compound, space group, system, method, result
BeZnSe2, R3m, -, GGA-PBEsol, theoretical density 4.910 g cm⁻³; nearest-neighbor distance averaged over all atoms 2.279 Å; lattice parameter along the a axis 3.810 Å; c-axis lattice parameter 18.75 Å; mean Be-site bond distance (CN = 4) 2.278 Å
LaBiAl2O6, R32, -, HSE06@PBE, calculated bandgap energy 3.92 eV
K2TeOF4, Cmcm, at 4.5 GPa, HSE06@PBE, calculated minimum direct band gap 6.497 eV
HfGe, Fm-3m, -, DFT-LDA, cell volume per atom 18.9 Å^3/atom